Benchmark for BiMg2VO6 (Cmcm)

### Density
| source | value | notes |
|---|---|---|
| r²SCANh | 5.11 g/cm³ | calculated |
| r²SCAN+rVV10 | 5.14 g/cm³ | calculated |
| DFT-r2SCAN | 5.07 g/cm³ | calculated |
| DFT-HSE06 | 5.04 g/cm³ | calculated |
| experiment | 5.093 g/cm³ | single crystal, calculated from X-ray cell, single-crystal X-ray diffraction |